{"formula": "*CH3OH → *CH3O + *H over Mo(111)", "xc": "optB88-vdW//rev-vdW-DF2", "remark": "not checked against measurements", "surface reaction energy ΔE, each adsorbate in its own cell [eV]": -1.16}
{"formula": "clean (0001) facet of Ru", "case": "reaction C5H9O2* → C5H9O* + O* at a full inhibitor layer of pivalic acid (bound by tBuCOOH → C5H9O2* + ½ H2; 3.8 per nm²), surface cell area 1.57 nm²", "xc": "rev-vdW-DF2//r2SCAN+rVV10", "remark": "r2SCAN+rVV10 missed its lab check on layers' densities and losses; the products may lie far above their lowest places", "ΔE_rxn to the adsorbed products [eV]": 0.44}
{"formula": "amorphous SiO2 surface with an OH density of 4.1 nm⁻²", "case": "reaction O-H* + InMe3 → O-InMe2* + CH4 (InMe3 = trimethylindium), surface cell area 1.45 nm²", "xc": "ωB97M-V//r2SCAN+rVV10", "remark": "not checked against measurements; one patch of a glass that a learned potential made; the slab has a lower form", "reaction energy to the adsorbed products, relative to the separated reactants [eV]": -2.01, "ΔE, separated reactants → separated products [eV]": -1.85, "by-product desorption energy [eV]": 0.16}